Formula & Case & Functional & Remark & Share of surface-reflected electrons that conserve k∥ & Proportion of electrons scattered into another band on reflection \\
\hline
C54 TiSi2(001) with one adsorbed Ti atom per cell & 157 Å² surface cell, with a the shortest axis and c the longest & r2SCAN & not checked against measurements; the bare face reconstructs in this cell; includes a change of the whole surface's reconstruction & 0.33 & 0.53 \\
fcc Cu(111) under a thin melt-quenched SiC layer & layer of 43 atoms per nm², mean of 2 samples, 89 Å² surface cell & r2SCAN & not checked against measurements; a learned potential made the layer & 0.12 & 0.00 \\